Computed values

With r²SCAN+D3(BJ), we obtain for Ga2TeSe in P-6m2 (at 2 GPa) a mean atomic volume of 25.7 A^3/atom.

Calculations on trigonal HgCd3S2Se2 in P3m1 with Stillinger-Weber (force field) yield a mean atomic volume of 26.3 A^3/atom.

With PET-MAD-S 1.6 (machine-learned potential), we obtain for Cu2PbGeSe4 in I-4 (remark: without LO-TO splitting) a highest Γ-point phonon frequency of 232 cm⁻¹.

With DFT (PBEsol), we obtain for tetragonal HfCo4Al8 in I4/mmm a heat of formation of -0.50 eV/atom.

With r2SCAN meta-GGA, we obtain for trigonal GaAl2P3 in P3m1 (-2.4% biaxial strain in the (0001) plane) a lowest Γ-point phonon frequency excluding acoustic modes (imaginary reported as negative) of 86.06 cm⁻¹ and a mean electronic dielectric constant ε_∞ of 7.929.

With r2SCAN meta-GGA, we obtain for orthorhombic LaN3O9 in C222_1 (remark: doubtful) an electron effective mass m* of 5.38 m₀.

Calculations on rhombohedral CO2 in R32 with r²SCAN+rVV10 yield a computed minimum direct band gap of 6.603 eV.

With PBE+SOC, we obtain for Pt in Fm-3m a density of states within about 0.2 eV of the Fermi energy of 1.590 states/eV per atom and an average v_F of 4.027 10⁵ m/s.

Calculations on TaFePt in P-62m with DFT (PBE) yield a largest on-site spin moment of 2.350 μ_B.

Calculations on Ge2BiInS5 in P3m1 with rVV10 yield a lowest Γ-point phonon frequency excluding acoustic modes (imaginary reported as negative) of 17.17 cm⁻¹.

Calculations on hexagonal AuAgCu2In2 in P-6m2 with DFT (PBEsol) yield a heat of formation of 0.08 eV/atom.

Calculations on KSrFeO3 in Cmce with PBE+U yield a mean atomic volume of 16.9 A^3/atom.

Calculations on Pb2TiSnO6 in Pmm2 (-0.5% biaxial strain in the (001) plane) with DFT (PBE) yield a mean atomic volume of 13.8 A^3/atom.

Calculations on rhombohedral MnZrO3 in R-3 (+1.6% uniaxial strain along [1-100], other dimensions held) with DFT (PBEsol) yield a largest on-site spin moment of 4.394 μ_B, an energy difference ΔE with respect to the unstrained lattice of 2.263 meV/atom and an applied uniaxial stress (σ > 0 for tension) of 4.210 GPa.

Calculations on orthorhombic ScPb2TaO6 in Amm2 with MACE-MPA-0 (machine-learned potential) yield a bulk modulus of 104 GPa.

With MACE-MPA-0 (machine-learned potential), we obtain for rhombohedral Na2TaNbO6 in R3 (+1% biaxial strain in the (0001) plane) an energy difference ΔE with respect to the unstrained lattice of 1.747 meV/atom and a mean in-plane stress σ_∥ (positive = tensile) of 2.211 GPa.

Calculations on orthorhombic Mo3WS8 in Pmm2 with vdW-DF-C09 (remark: doubtful) yield an electron effective mass m* of 0.70 m₀.

With DFT (PBE), we obtain for Rb2PdC2 in P-3m1 (+1.5% biaxial strain in the (0001) plane, other dimensions held) a lowest Γ-point phonon frequency excluding acoustic modes (imaginary reported as negative) of 35.92 cm⁻¹, a mean electronic dielectric constant ε_∞ of 5.048 and a n_avg (long-wavelength limit, mean over directions) of 2.247.

With DFT (PBE), we obtain for InGaO3 II (+1% biaxial strain in the (0001) plane) an electron effective mass m* of 0.19 m₀.

Calculations on monoclinic Pt3PdGeSi3 in Pm (-3% biaxial strain in the (010) plane) with DFT (PBEsol) yield a computed E_g of 0.00 eV.

Calculations on hexagonal LiZnSb in P63mc with r²SCAN+rVV10 (remark: doubtful) yield an electron effective mass m* of 0.14 m₀.

Calculations on cubic AlB3As4 in P-43m with GLLB-SC yield a computed E_g of 1.30 eV.

Calculations on tetragonal InAlN2 in I-42d with DFT (PBE) yield a length of lattice vector a of 4.745 Å, a lattice constant c of 9.276 Å, a crystal density of 5.401 g/cm³ and a mean distance to the closest neighbouring atom of 1.980 Å.

With r2SCAN meta-GGA, we obtain for body-centered cubic Ti a crystal density of 4.615 g/cm³, a mean distance to the closest neighbouring atom of 2.818 Å, a length of lattice vector a of 3.254 Å and a d_min(Ti–any atom) of 2.818 Å. Experiment gives it a density of 4.32 g/cm³ (β, high-temperature phase, measurement temperature unclear) and a = 3.32 Å (β, bcc, above 880 C).